crystal	space group	theory	bulk modulus [GPa]
Mo₂HfTaP₄	No. 25	PET-OMAD-S (machine-learned potential)	191
ordered Hf₀.₅Zr₀.₅Se₅	No. 38	PET-OMAD-S+D3(BJ) (machine-learned potential)	38
Zn₃Cd₂HgTe₆	No. 156	PET-OMat-S (machine-learned potential)	37
K₂SCl₆	No. 12	DFT-PBEsol	16